crystal  space group  case  theory  result  measured
trigonal ordered Ta2V3Ge0.5Si0.5  P-3m1, trigonal  -  DFT-PBEsol  computed band gap 0.00 eV  -
SnS2  R-3m  +1.5% biaxial strain in the (10-10) plane  HSE06+D3(BJ)  computed smallest direct gap 2.522 eV  unstrained SnS2 (CdI2 type (C6), P-3m1): smallest direct gap 2.88 eV (direct transition, optical absorption)
NaCu2VS4  P-42m  +2.4% uniaxial strain along [110], other dimensions held  r2SCANh  computed band gap 1.78 eV  -
Ru3ZnSi2  P4/mmm  at 12 GPa  DFT (LDA)  computed band gap 0.00 eV  -
orthorhombic PbSnFe  Ima2, orthorhombic  alternating spin-up and spin-down (001) planes  r2SCAN+rVV10  density of states within about 0.4 eV of the Fermi level 0.456 states/eV per atom; largest spin moment on one atom 2.779 μB  -
monoclinic Al6GaNP6  Cm, monoclinic  -  GFN1-xTB (tight binding)  volume 20.1 Å³ per atom  -
cubic GaPtTiLi  P-43m, cubic  -  TPSS  volume 14.4 Å³ per atom  -
tetragonal Pt4Co  I4/mmm, tetragonal  biaxially strained by +1.6% in the (001) plane  DFT (LDA)  volume 14.0 Å³ per atom  -